| crystal | space group | system | theory | remark | result |
|---|---|---|---|---|---|
| C4H10F4GeS2 | P21/c | at 3 GPa | PBEsol+D3(BJ) | doubtful | average electron effective mass 3.20 m₀ |
| CoIr2Nb | P4/mmm | - | DFT (LDA) | doubtful: it includes the strain energy of another functional's geometry | E − E(Cmcm) 15.14 meV atom⁻¹ |
| Mg3Pt2Sn4 | C2/m | - | DFT-PBEsol | - | electronic density of states near the Fermi level (within about 0.2 eV) 0.376 states/eV per atom |
| Au3InSb2 | Cmcm | -1% uniaxial strain along [100] | DFT (r2SCAN) | - | reflectivity at 589 nm 78.95 %; n(589 nm) 1.784; optical extinction coefficient at a wavelength of 589 nm 5.114; n(193 nm) 1.007; optical extinction coefficient at a wavelength of 193 nm 1.837 |